Computed values

Calculations on gaseous nPrCHO⁺ (doublet, cation of: butanal) with ωB97X-D3(BJ) yield a lowest Hirshfeld spin population on one CH2 group of 0.05, a highest Hirshfeld spin population on one CH2 group of 0.14, a Hirshfeld spin population on the CH group of 0.16 and a Hirshfeld spin population on the O atom of 0.62.